binary-encounter-Bethe (BEB) theory on Hartree-Fock orbitals with an ωB97M-V threshold gives gaseous BMe2(Me-amd) (name: (N,N'-dimethylacetamidinato)dimethylborane) (remark: not checked against measurements) an electron-impact ionization rate coefficient (Maxwellian electrons, kT = 2 eV) of 5.8e-16 m³/s, an electron-impact ionization rate coefficient (Maxwellian electrons, kT = 3 eV) of 4.2e-15 m³/s, an electron-impact ionization rate coefficient (Maxwellian electrons, kT = 5 eV) of 2.7e-14 m³/s and an electron-impact ionization rate coefficient (Maxwellian electrons, kT = 10 eV) of 1.4e-13 m³/s.
optB88-vdW//rev-vdW-DF2 gives the step SiH3N(CH3)2* → N(CH3)2* + SiH3* on the (111) surface of NiSi, Ni/Si-terminated, precovered with 0.6 iPr-dad per nm² (1.54 nm² cell, iPr-dad: 1,4-diisopropyl-1,4-diazabutadiene) (remark: the same calculation in rev-vdW-DF2 missed its lab check on clean surfaces' barriers; the top lies below the separated reactants or products) an energy of the transition state relative to the gas-phase reactant of -1.22 eV.
r2SCAN ΔSCF on r2SCAN+rVV10 geometries gives a surface In atom (bonded to 3 P, and to O of the adsorbate; 0.2 Å below the adsorbate-free surface's top heavy atom) beside the adsorbed product of the step MeOH → OMe* + H* (MeOH dissociates at a bond to H) on bare InP(110) surface (at a coverage of 0.68/nm²) (remark: its lab check passed, but had no case like this; the product may have lower forms) a core-level In 3d5/2 binding-energy shift (relative to the substrate's own line) of -0.33 eV, an initial-state part of the In 3d5/2 shift (relative to the substrate's own line) of -0.67 eV and a final-state (screening) part of the In 3d5/2 shift (relative to the substrate's own line) of 0.34 eV.
HSE06 on r2SCAN geometries predicts that an In atom (neighbours O at 2.02, 2.03, 2.06 and 2.14 Å; nearest metal In at 3.22 Å; 2.37 Å from the defect) at an O vacancy (charge +2; the missing O was bonded to 4 In; nearest metals In at 2.2 Å, In at 2.4 Å, In at 2.5 Å, In at 2.5 Å and In at 3.0 Å) in non-crystalline In–Ga–Zn oxide with [In]:[Ga]:[Zn] = 3:2:1 (remark: such values missed their lab check, which had only other elements; a learned potential made the glass) has a quadrupole coupling C_Q of ¹¹⁵In of 330 MHz and a field-gradient asymmetry η of 0.87.
rev-vdW-DF2 gives the reaction SiClN(C(CH3)(NCH(CH3)2))(CH(CH3)2)* → SiN(C(CH3)(NCH(CH3)2))(CH(CH3)2)* + Cl* on Co/Si-terminated CoSi2(110) (remark: this method missed its lab check; an earlier saddle may be higher; no saddle was found on the path) an energy of the proposed path's top above the adsorbed reactant of 0.45 eV.
HSE06 ΔSCF on r2SCAN+rVV10 geometries gives a Si atom (in Cl5Si2; bonded to 2 Cl and Si, and to 2 O of the surface) of the adsorbed product of the step O-H* + Si2Cl6 → O-Si(SiCl3)Cl2* + HCl (SiCl3 = trichlorosilyl) on OH-terminated β-Ga2O3(010) with 5.8 terminal and 5.8 bridging hydroxyls per nm² (at a coverage of 0.73/nm²) (remark: its lab check passed, but had no case like this; the product may have lower forms) a core-level Si 2p3/2 binding energy (from the vacuum level of the adsorbate-free surface, calibrated to one measured line) of 107.49 eV.
HSE06 predicts that an O atom (bonded to 1 S at 1.67 Å and 2 Al at 1.93 to 1.99 Å; bonded to the added S; 0.1 Å into the amorphous InGa3Zn2O8 from the interface) at an O vacancy with added S (charge +2; 1.4 Å into the amorphous InGa3Zn2O8 from the interface) in a stack of amorphous Al2O3 on amorphous InGa3Zn2O8 (remark: one small model of the interface; includes a wider rearrangement of the stack; an unsure alignment; atoms move off their sites) has an intrinsic-atomic-orbital (IAO) charge of O (ground state) of -0.72 e.
ωB97M-V/SMD//B3LYP-D4 gives the second intermediate in the aqueous cleavage of the Si-N bond of SiF3-NHSi(NH2)3 (a cluster model of silicon nitride) by water (3 further explicit waters, in pure water, associative path; at this point: adduct) a Si-N Wiberg bond order (bond to the leaving group) of 0.74, an intrinsic atomic orbital charge on the central Si of 1.95 e, an intrinsic atomic orbital charge on the leaving N of -1.20 e and a Si-O Wiberg bond order (new bond) of 0.68.
GGA-PBEsol predicts that wurtzite Al0.67Sc0.33N with Ca on 8.33% of the cation sites and Ti on 8.33% of the cation sites (stress-free, one quasi-random Al24Sc16Ti4Ca4N48 cell, single domain) (remark: the same calculation in r2SCAN+rVV10 missed its lab check; uncertain, as one strain is very soft; functionals disagree widely) has a piezoelectric constant d33 of 77.9 pm/V.
RPBE on rescaled r2SCAN geometries gives a freestanding (0001) thin film (t = 2.99 nm) of Ru (space group P63/mmc) (14-atomic-layer slab, ordered H adsorption on the top side at a coverage of 7.9 × 10¹⁴ atoms/cm²) a density of states at the Fermi level (per atom of the conductor) of 1.01 states/(eV atom).
harmonic transition-state theory on RPBE//rev-vdW-DF2 gives the reaction CH2C(CH)N* → CH2CN* + CH* on Al/Cu-terminated η2-CuAl(001) (axes b < c < a) (remark: the surface itself rearranges) a log10 of the forward rate constant in s⁻¹ (200 °C) of -0.5, a log10 of the forward rate constant in s⁻¹ (300 °C) of 2.1 and a log10 of the forward rate constant in s⁻¹ (400 °C) of 3.8.
ωB97M-V/SMD//B3LYP-D4 gives the aqueous reaction H3PO4 + Si(OH)3(OIn(OH)2(H2O)) → P(O)(OH)2(OIn(OH)2(H2O)) + Si(OH)4 (undissociated molecules at 1 mol/L in pure water, no explicit solvent) (remark: checked against only a few measurements) a Gibbs energy of reaction at 25 °C of -31.8 kJ/mol and an electronic energy of reaction of -36.6 kJ/mol.
r²SCAN predicts that a Ga atom (bonded to 4 O at 1.80 to 1.88 Å) in non-crystalline In–Ga–Zn oxide with [In]:[Ga]:[Zn] = 2:1:2 (pristine, quenched model 7) (remark: such values missed their lab check; a learned potential made the glass) has a quadrupole coupling C_Q of ⁷¹Ga of -15.6 MHz and a field-gradient asymmetry η of 0.49.
HISS predicts that Zn_Al near the a-Al2O3/a-InGaZnO4 interface (within a-Al2O3, 0.9 Å beyond interface 1, first shell of 4 O) (remark: one site in one model; shallow levels aren't counted; includes a wider rearrangement of the stack) has a stable charge with the Fermi level at the VBM of amorphous InGaZnO4 of 1 e and a stable charge with the Fermi level at the CBM of amorphous InGaZnO4 of -1 e.
r2SCAN+rVV10 on r2SCAN geometries gives one impact of a neutral 50 eV Ar atom on Si(111) with a monolayer of H in on-top sites (one per top-layer Si) (0° incidence (along the normal), aimed 0.1 Å from the top Si atom, passing an H 1.5 Å above the top at 0.10 Å and an Si at the top at 0.10 Å, slab temperature 0 K) (remark: not checked against measurements; the slab is thin for this impact; one trajectory, not a mean) a lasting energy change (of the relaxed slab and whatever left it, at rest, over the untouched slab and the free projectile) of 9.93 eV.
ωB97M-V//ωB97X-D3(BJ) predicts that the gas-phase dissociative electron attachment e⁻ + AsMe2(NHtBu) → AsMe(NHtBu) + CH3⁻ (remark: not checked against measurements) has a thermochemical threshold energy at 0 K of 2.56 eV.